First-principles data

- EuS (Fm-3m), (001) surface, 8.6 Å film: GGA-PBEsol work function 2.54 eV [observed: EuS (cubic, Fm-3m): work function 3.3 eV]